Computed values

Ge2SeS [Pmc21]
functional: r2SCAN+D4
largest principal value of the lattice thermal conductivity tensor at 300 K from r²SCAN with van der Waals interactions: 9.7 W/m-K

ilmenite-type NaNbO3 [R-3, No. 148]
functional: DFT (r2SCAN)
largest principal value of the lattice thermal conductivity tensor at 300 K from r²SCAN with van der Waals interactions: 6.08 W/m-K

Ge2Te3 [C2/m, No. 12], temperature: 300
functional: r2SCAN+rVV10
largest principal value of the lattice thermal conductivity tensor at 300 K from r²SCAN with van der Waals interactions: 0.60 W/m-K
directionally averaged lattice thermal conductivity κl at 300 K for a monoisotopic composition (Peierls–Boltzmann equation, r2SCAN): 0.55 W/m-K
4-phonon to total scattering rate ratio for heat-carrying modes (phonon BTE, r2SCAN, 300 K): 23.8 %
phonon mean free path at which the normalized cumulative κL reaches 0.5 (BTE with r2SCAN, T = 300 K): 3.7 nm
κ_lat along the a axis at 300 K from the phonon Boltzmann equation in r2SCAN: 0.62 W/m-K
component of the lattice thermal conductivity tensor along b at 300 K (DFT-r2SCAN, BTE): 0.65 W/m-K

stibioclaudetite (AsO3Sb)
functional: r2SCAN+rVV10
largest principal value of the lattice thermal conductivity tensor at 300 K from r²SCAN with van der Waals interactions: 3.6 W/m-K

AlSiTe [R-3m, No. 166]
functional: r2SCAN+D4
largest principal value of the lattice thermal conductivity tensor at 300 K from r²SCAN with van der Waals interactions: 31.8 W/m-K

InSe3Si [P-31m, No. 162]
functional: r2SCAN+rVV10
largest principal value of the lattice thermal conductivity tensor at 300 K from r²SCAN with van der Waals interactions: 4.2 W/m-K

Ga2Mg2Se5 [P-3m1, No. 164]
functional: r2SCAN+rVV10
largest principal value of the lattice thermal conductivity tensor at 300 K from r²SCAN with van der Waals interactions: 7.5 W/m-K

AsBeLi [P4/nmm, No. 129]
functional: DFT (r2SCAN)
largest principal value of the lattice thermal conductivity tensor at 300 K from r²SCAN with van der Waals interactions: 9.97 W/m-K